Compound, Symmetry, System, Theory, Remark, Result
TaN, P-6m2, "Si randomly substituted for Ta, 2.9 per 100 lattice sites, or 6% of the Ta sites", LDA on PBEsol geometries, -, Fermi-level DOS per atom 0.10 states/(eV atom)
W₆₀N₁₅O₂₅ in the amorphous state, -, melt-quenched, r²SCAN on PBEsol geometries, "its elements have begun to separate, so it may depend on the cell's size; a learned potential made the glass", DOS(EF) 0.39 states/(eV atom)
Nb, Im-3m, "suspended 0.83 nm diameter [110]-oriented nanowire, 14 atoms per repeat", PBEsol on rescaled r²SCAN geometries, functionals differ widely on its moments, Fermi-level DOS per atom 1.37 states/(eV atom)
AlRu, Pm-3m, "randomly located hydrogen interstitial defects (H_i), 6.1 per 100 lattice sites", r²SCAN on PBEsol geometries, -, Fermi-level DOS per atom 0.69 states/(eV atom)
Rh₂Si, Pnma, "Rh randomly substituted for Si, 6.2 per 100 lattice sites, or 19% of the Si sites", r²SCAN on PBEsol geometries, the perfect host distorts too, Fermi-level DOS per atom 0.91 states/(eV atom)
AlRh, Pm-3m, "Al randomly substituted for Rh, 6.1 per 100 lattice sites, or 12% of the Rh sites", PBEsol, -, Fermi-level DOS per atom 0.39 states/(eV atom)
Al3Ti, I4/mmm, "free-standing 1.07 nm thick (001) film, D022 structure, 5 atomic layers, both faces Al-terminated", r2SCAN, -, Fermi-level DOS per atom 0.406 states/(eV atom)
Au, Fm-3m, "suspended 0.77 nm diameter [111]-oriented nanowire, 19 atoms per repeat", PBEsol on rescaled r²SCAN geometries, partly reconstructed from the ideal cut, Fermi-level DOS per atom 0.319 states/(eV atom)